Computed values

We ran HSE on a neutral Sn-on-Pd antisite defect (SnPd) in Sr5Pd2Sn (#69) (32-atom cell) and found that its density of states within about 0.4 eV of the Fermi energy is 0.454 states/eV per atom.
We ran r²SCAN on a neutral As self-interstitial (As_i) in La4BiAs2 (#11) (28-atom cell) and found that its density of states within about 0.4 eV of the Fermi energy is 0.693 states/eV per atom.
We ran rev-vdW-DF2 on Ca2Ir3AuGe4 (P-4m2) and found that its density of states within about 0.4 eV of the Fermi energy is 0.555 states/eV per atom.
When a Cu substitutional on Pt (CuPt) (site 1 of 4) in RuRh4Pt7 (#164) (14.3% Cu) is calculated with vdW-DF3-opt1, the density of states within about 0.4 eV of the Fermi energy is 1.459 states/eV per atom.
When Zr5RuSb3 (#193) is calculated with GGA-PBEsol, the density of states within about 0.4 eV of the Fermi energy is 0.780 states/eV per atom.
When RhNi3Ge4 (Pm) is calculated with rev-vdW-DF2, the density of states within about 0.4 eV of the Fermi energy is 0.336 states/eV per atom.
When a neutral Cu-on-Sb antisite defect (CuSb) (4-fold site) in LaCuPdSb2 (#129) (40-atom cell) is calculated with optB88-vdW, the density of states within about 0.4 eV of the Fermi energy is 0.404 states/eV per atom.
We ran r²SCAN on a neutral Ag-on-Al antisite defect (AgAl) in Ag2Zn5Al (#139) (32-atom cell) and found that its density of states within about 0.4 eV of the Fermi energy is 0.259 states/eV per atom.
When a Sn substitutional on In (SnIn) (11-fold site) in Pt2In3 (#164) (1 in 18) is calculated with mBEEF, the density of states within about 0.4 eV of the Fermi energy is 0.241 states/eV per atom.
We ran GGA-PBEsol on KNaCd2BiSb (#8) and found that its density of states within about 0.4 eV of the Fermi energy is 0.104 states/eV per atom.
We ran r2SCAN+D3(BJ)-ATM on Pd7AgSe2 (#139) and found that its density of states within about 0.4 eV of the Fermi energy is 0.611 states/eV per atom.
We ran GGA-PBEsol on In8N4P2SbAs (#1) and found that its density of states within about 0.4 eV of the Fermi energy is 0.202 states/eV per atom and its mixing energy relative to In4N2PAs and In4N2PSb in the Cm structure is 6.206 meV/atom.
When a neutral Ni-on-Co antisite defect (NiCo) in CoNi2Cu (#123) (32-atom cell) is calculated with SOGGA, the density of states within about 0.4 eV of the Fermi energy is 1.041 states/eV per atom, the spin polarization near the Fermi level is -57.64 %, the M_tot per cell is 20.84 μ_B and the highest spin moment of any atom is 1.706 μ_B.
We ran GGA-PBEsol on a neutral Mo vacancy defect (VMo) in MoMnIr2 (#123) (32-atom cell) (remark: doubtful) and found that its density of states within about 0.4 eV of the Fermi energy is 0.740 states/eV per atom, its spin polarization near the Fermi level is -15.95 %, its M_tot per cell is 12.11 μ_B and its highest spin moment of any atom is 2.236 μ_B.
When Ta2W2Mo (#166) is calculated with HSE, the density of states within about 0.4 eV of the Fermi energy is 0.494 states/eV per atom.
When a neutral interstitial B atom (B_i) in NiGeP3 (#9) (30-atom cell) is calculated with HSEsol, the density of states within about 0.4 eV of the Fermi energy is 0.249 states/eV per atom.
When a neutral Ag-on-Pd antisite (13-fold site) in Pd6Ag2Ge (P-62m) (27-atom cell) is calculated with r²SCAN, the density of states within about 0.4 eV of the Fermi energy is 0.409 states/eV per atom.
When a neutral Nb vacancy defect (VNb) in TiSi2NbC4 (#156) (32-atom cell) is calculated with r²SCAN, the density of states within about 0.4 eV of the Fermi energy is 0.181 states/eV per atom.
When Pb substituting for Sb in MgNi2Sb (Fm-3m) (1 in 8) is calculated with GGA-PBEsol, the density of states within about 0.4 eV of the Fermi energy is 0.463 states/eV per atom.
When palladium ditelluride (#62) is calculated with HISS, the density of states within about 0.4 eV of the Fermi energy is 0.334 states/eV per atom.
We ran r²SCAN on a neutral O vacancy defect (VO) (1-fold site) in RuCu2O5 (#12) (32-atom cell) and found that its density of states within about 0.4 eV of the Fermi energy is 0.538 states/eV per atom.
We ran HSE06+D3(BJ) on Te substituting for Se (next to 3 W) in TaWS2Se2 (R3m) (1 in 8) (remark: doubtful: the average over energy may be far from the value at the Fermi level itself, and can even change the other way) and found that its density of states within about 0.4 eV of the Fermi energy is 0.264 states/eV per atom.
We ran PBEsol+SOC on an Ag substitutional on Mn (AgMn) (11-fold site) in Mn2Ge (#194) (25% Ag) and found that its density of states within about 0.4 eV of the Fermi energy is 0.903 states/eV per atom, its M_tot per cell is 10.24 μ_B, its highest spin moment of any atom is 3.518 μ_B and its largest orbital moment magnitude on any atom is 0.038 μ_B.
We ran r²SCAN on a Co substitutional on Ir (CoIr) in A15 Cr3Ir (25% Co) and found that its density of states within about 0.4 eV of the Fermi energy is 1.246 states/eV per atom.
When a neutral Co-on-Y antisite defect (CoY) in YCoGe (#129) (24-atom cell) is calculated with HSE, the density of states within about 0.4 eV of the Fermi energy is 0.304 states/eV per atom, the spin polarization near the Fermi level is -14.65 %, the M_tot per cell is 15.22 μ_B and the highest spin moment of any atom is 2.047 μ_B.
When YRh2PdGa4 (R-3m) is calculated with GGA-PBEsol, the density of states within about 0.4 eV of the Fermi energy is 0.429 states/eV per atom.
We ran WC on Y8FeGa2 (C2/m) and found that its density of states within about 0.4 eV of the Fermi energy is 1.022 states/eV per atom.
When Y2Sc2In2O (#139) is calculated with GGA-PBEsol (remark: doubtful: it relaxed to a cell whose proportions differ from the given one's by over 8%), the density of states within about 0.4 eV of the Fermi energy is 0.574 states/eV per atom.
We ran r²SCAN on a Re substitutional on Ge (ReGe) in copper germanium telluride (#8) (1 in 5) and found that its density of states within about 0.4 eV of the Fermi energy is 0.227 states/eV per atom.
We ran HSE on a neutral Zn vacancy defect (VZn) in BaSr2Zn (#12) (32-atom cell) and found that its density of states within about 0.4 eV of the Fermi energy is 0.894 states/eV per atom.
When Pd2As3N (#4) is calculated with GGA-PBEsol, the density of states within about 0.4 eV of the Fermi energy is 0.293 states/eV per atom and the mixing energy relative to PdN2 and PdAs2 in the Pa-3 structure is 219.9 meV/atom.
We ran PBEsol+SOC on Ca5AuZn4 (P4/mmm) and found that its density of states within about 0.4 eV of the Fermi energy is 0.650 states/eV per atom, its Hill-averaged shear modulus GH is 22.54 GPa, its E_Hill is 56.95 GPa, its second-order elastic constant C11 is 61.10 GPa, its second-order elastic constant C12 is 31.29 GPa and its second-order elastic constant C13 is 30.81 GPa.